First-principles data

[r²SCAN+rVV10] AlGa2Te3 [C2/m, No. 12]: elastic tensor component C44 = 12.8 GPa, elastic tensor component C55 = 10.7 GPa, elastic tensor component C66 = 16.7 GPa, elastic tensor component C15 = 4.7 GPa, elastic tensor component C25 = 5.2 GPa, elastic tensor component C35 = 9.6 GPa
[r²SCAN+rVV10 shifted to the HSE06 gap] C9H6N2OS2 [P-1]: computed absorption edge offset above E_g = 0.09 eV, direct absorption edge (α = 10 μm⁻¹) = 2.66 eV, α_dir(589 nm) = 0.00 per μm, ideal solar cell efficiency for a 0.5 μm thick absorber with direct absorption only = 9.6 %
[r²SCAN+U] SrCaCrNbO6 [Pc]: elastic tensor component C46 = -0.9 GPa
[DFT (r2SCAN)] Zr3C2Sb [P63/mmc]: average net Bader charge per Zr atom = 1.77 e, average net Bader charge per C atom = -2.13 e, average net Bader charge per Sb atom = -1.05 e
[r²SCAN+rVV10 shifted to the HSE06 gap] RaHI [P4/nmm, No. 129]: direct absorption edge (α = 1 μm⁻¹) = 4.87 eV, computed absorption edge offset above E_g = 1.04 eV, direct absorption edge (α = 10 μm⁻¹) = 5.30 eV, α_dir(589 nm) = 0.00 per μm, ideal solar cell efficiency for a 0.5 μm thick absorber with direct absorption only = 0.0 %
[r²SCAN+rVV10] LaLiNa2Br6 [R3, No. 146]: minimum lithium–bromine bond distance d_min = 2.72 Å, minimum sodium–bromine bond distance d_min = 2.87 Å, minimum lanthanum–bromine bond distance d_min = 2.91 Å
[DFT (r2SCAN)] CdNa4Ge2Se6 [C2, No. 5]: volume per atom = 24.8 Å³/atom
[DFT (r2SCAN)] PdMg11Sr [C2/m, No. 12]: ε″ (interband, 0.5 eV) = 133, ε″ (interband, 0.75 eV) = 63, ε″ (interband, 1 eV) = 36, ε″ (interband, 1.25 eV) = 27, ε″ (interband, 1.5 eV) = 23, ε″ (interband, 2 eV) = 13
[DFT (r2SCAN)] AuNbTi2N [P4/mmm, No. 123]: Ti 3d PDOS at E_F (states/eV/Ti atom) = 0.65, Nb 4d PDOS at E_F (states/eV/Nb atom) = 0.77, Au 5d PDOS at E_F (states/eV/Au atom) = 0.12, N 2p PDOS at E_F (states/eV/N atom) = 0.034
[DFT (r2SCAN)] Ni2PaAcSi2 [P-3m1, No. 164]: resistivity–mean free path product along the worst axis = 54.7 ×10⁻¹⁶ Ω m²
[DFT (r2SCAN)] CePmO2Te [I4mm]: total magnetic moment without the Pm 4f contribution = 1 μB per formula unit, μ_0M excluding Pm 4f moments = 0.11 T
[hybrid DFT (HSE06)] C4H6O2N2 [Pc]: computed direct gap E_g^dir = 6.76 eV, computed band gap with SOC = 6.48 eV